DFT results

LaPt₅Si₃ (Cmcm, No. 63) was studied in r2SCAN, where its real relative permittivity (n² − k²) at 633 nm equals 3.4 and its imaginary relative permittivity (2nk) at 633 nm equals 18. La₄Sb₂N₂Se (C2/m, No. 12) was studied in r2SCAN+rVV10, where its real relative permittivity (n² − k²) at 633 nm equals 10 and its imaginary relative permittivity (2nk) at 633 nm equals 3.1.